2H-BaNiO3 (#194), element: Ni by PBEsol+U+V → average Hubbard interaction ⟨U⟩ by the linear-response (LR) method 9.61 eV, average intersite interaction V with the ligands from linear-response theory 1.27 eV, d-state share of the valence band edge calculated with PBEsol+U+V 1 %
CaVSi2O6 (#15), element: V by PBEsol+U+V → average Hubbard interaction ⟨U⟩ by the linear-response (LR) method 6.54 eV, average intersite interaction V with the ligands from linear-response theory 1.11 eV, d-state share of the valence band edge calculated with PBEsol+U+V 73 %
LiCa7Fe8Te8O48 (P1), element: Fe by PBEsol+U+V → average Hubbard interaction ⟨U⟩ by the linear-response (LR) method 7.16 eV, average intersite interaction V with the ligands from linear-response theory 1.14 eV, d-state share of the valence band edge calculated with PBEsol+U+V 10 %